compound & space group & functional & result & expt. \\
\hline
TlCoVCl6 & C2 & r2SCAN+U+rVV10 shifted to the HSE06 gap & refractive index at 589 nm (at 33° from a) 1.92; refractive index at 589 nm (along b) 1.95; refractive index at 589 nm (at 34° from c) 1.98 & - \\
KYTeS & R3m & r2SCAN+rVV10 shifted to the HSE06 gap & refractive index at 589 nm (across c) 2.67; refractive index at 589 nm (along c) 2.41 & - \\
K2CoCr4O14·2H2O & P-1 & r2SCAN+U shifted to the HSE06 gap & refractive index at 589 nm (at 31° from a) 2.01; refractive index at 589 nm (at 28° from b) 2.14; refractive index at 589 nm (at 36° from c) 2.18 & - \\
SrZnUO5 & C2/c & r2SCAN shifted to the HSE06 gap & refractive index at 589 nm (at 11° from c) 1.96; refractive index at 589 nm (along b) 2.00; refractive index at 589 nm (at 36° from a) 2.03 & - \\
Cd2 K3 Pb2 Rb1 & Pm & r2SCAN shifted to the HSE06 gap + spin-orbit coupling & refractive index at 589 nm (at 52° from c) 3.68; refractive index at 589 nm (along b) 3.42; refractive index at 589 nm (at 38° from a) 2.21 & - \\
BaUTiO$_6$ & P2$_1$/c & r2SCAN shifted to the HSE06 gap & refractive index at 589 nm (along b) 2.00; refractive index at 589 nm (nearly perpendicular to the ab plane) 2.03; refractive index at 589 nm (at 9° from a) 2.09 & - \\
K$_3$LaEr$_2$Se$_6$ & C2/m & r2SCAN+rVV10 shifted to the HSE06 gap & refractive index at 589 nm (perpendicular to the ab plane) 2.29; refractive index at 589 nm (along b) 2.46; refractive index at 589 nm (along a) 2.46 & - \\
Ca$_2$Bi$_2$O$_5$ & P2$_1$/c & r2SCAN shifted to the HSE06 gap & refractive index at 589 nm (nearly perpendicular to the bc plane) 2.23; refractive index at 589 nm (along b) 2.30; refractive index at 589 nm (at 4° from c) 2.45 & - \\
MnAsO$_4$ (manganese(III) arsenate) & P2$_1$/c & r2SCAN+U shifted to the HSE06 gap & refractive index at 589 nm (at 48° from a) 1.98; refractive index at 589 nm (along b) 2.01; refractive index at 589 nm (at 15° from c) 2.07 & - \\
SrCdOSe & P6$_3$mc & r2SCAN shifted to the HSE06 gap & refractive index at 589 nm (across c) 2.36; refractive index at 589 nm (along c) 2.25 & - \\
Tl$_2$MnIn$_2$Cl$_6$ & C2/m & r2SCAN+U+rVV10 shifted to the HSE06 gap & refractive index at 589 nm (at 46° from c) 2.13; refractive index at 589 nm (at 31° from a) 2.17; refractive index at 589 nm (along b) 2.30 & - \\
Ni2Mn3O8 & C2/m & r2SCAN+U shifted to the HSE06 gap & refractive index at 589 nm (at 6° from a) 2.51; refractive index at 589 nm (nearly perpendicular to the ab plane) 2.66; refractive index at 589 nm (along b) 2.68 & - \\
In$_2$CrSnBr$_6$ & P$\bar{1}$ & r2SCAN+U+rVV10 shifted to the HSE06 gap & refractive index at 589 nm (at 33° from a) 2.28; refractive index at 589 nm (at 23° from c) 2.35; refractive index at 589 nm (at 9° from b) 2.39 & - \\
Rb$_3$Na(SeO$_3$)$_2$ & P$\bar{3}$m1 & r2SCAN shifted to the HSE06 gap & refractive index at 589 nm (across c) 1.71; refractive index at 589 nm (along c) 1.61 & - \\
CaIn$_6$Te$_{10}$ & C2 & r2SCAN+rVV10 shifted to the HSE06 gap & refractive index at 589 nm (at 41° from a) 3.23; refractive index at 589 nm (along b) 3.37; refractive index at 589 nm (at 41° from c) 3.39 & - \\
CaRuCl6 & C2/m & r2SCAN+rVV10 shifted to the HSE06 gap & refractive index at 589 nm (at 38° from b) 1.79; refractive index at 589 nm (at 56° from c) 2.04; refractive index at 589 nm (at 37° from c) 2.09 & - \\
CeYO$_2$S & P3m1 & r2SCAN shifted to the HSE06 gap & refractive index at 589 nm (across c) 2.24; refractive index at 589 nm (along c) 2.18 & - \\
U$_2$O$_2$Cl$_5$ & Cmmm & r2SCAN+U shifted to the HSE06 gap & refractive index at 589 nm (along a) 0.00; refractive index at 589 nm (along b) 1.54; refractive index at 589 nm (along c) 1.92 & - \\
K$_2$NpPuN$_4$ & P2/m & r2SCAN shifted to the HSE06 gap & refractive index at 589 nm (perpendicular to the ab plane) 2.34; refractive index at 589 nm (along a) 3.49; refractive index at 589 nm (along b) 3.38 & - \\
Na$_4$ScPu$_3$Se$_8$ & R$\bar{3}$m & r2SCAN+rVV10 shifted to the HSE06 gap & refractive index at 589 nm (across c) 3.18; refractive index at 589 nm (along c) 2.42 & - \\
MoO$_2$Cl$_2$ (molybdenum dichloride dioxide) & Pmm2 & r2SCAN+rVV10 shifted to the HSE06 gap & refractive index at 589 nm (along a) 2.89; refractive index at 589 nm (along b) 3.04; refractive index at 589 nm (along c) 2.04 & - \\
C16H11N3 & P-1 & r2SCAN+rVV10 shifted to the HSE06 gap & refractive index at 589 nm (at 46° from b) 1.63; refractive index at 589 nm (at 52° from a) 2.24; refractive index at 589 nm (at 39° from c) 2.48 & - \\
β-YF3-type ytterbium fluoride & - & r2SCAN shifted to the HSE06 gap & refractive index at 589 nm (along a) 1.55; refractive index at 589 nm (along b) 1.52; refractive index at 589 nm (along c) 1.51 & refractive index = 1.48 (at 2200 nm) \\
Li$_2$CdGeCl$_6$ & R3 & r2SCAN shifted to the HSE06 gap & refractive index at 589 nm (across c) 2.01; refractive index at 589 nm (along c) 2.00 & - \\